Simulation summary

Crystal & Space group & System & Theory & Result & measured \\
\hline
AgCeCu₂ & P6₃/mmc, No. 194 & - & MS1 & largest spin moment on one atom 0.760 μB & - \\
Fe3Al & Fm-3m & -1% biaxial strain in the (111) plane & WC & density of states within about 0.2 eV of the Fermi level 0.829 states/eV per atom; mean Fermi velocity 2.585 10⁵ m/s; spin polarisation near the Fermi level -43.68 %; largest spin moment on one atom 2.308 μB & unstrained Fe3Al (D03, Fm-3m): ordered moment = 1.46 μB (for Fe, 298 K, A site, neutron diffraction) \\
Sc₂V₂O₇ & C2/m, No. 12 & FM & DFT-PBEsol & volume 12.6 Å³/atom & - \\
In2Al4Sb3As3 & P3m1 & - & DFT-HSE06 & calculated band gap 0.33 eV & - \\